First-principles data

We ran HISS on Hf5CrN6 (P2/m, No. 10) and found that its max. atomic spin moment ms is 2.469 Bohr magnetons. We ran LDA on a (010)-oriented surface of Ba2BiNbO6 (C2/m, No. 12) (6.0 Å film) (remark: doubtful: it includes the strain energy of another functional's geometry) and found that its surface formation energy is 0.80 J m-2.